Calculated properties

PET-OMat-S (machine-learned potential) predicts that Lu substituting for U in UV2 (Fd-3m) (1 in 8) has a ΔE_sub of 0.5 eV.
r2SCAN gives N replacing C (next to 6 W) in NbW2C3 (P-6m2, hexagonal) (1 in 12) a ΔE_sub of -1.5 eV.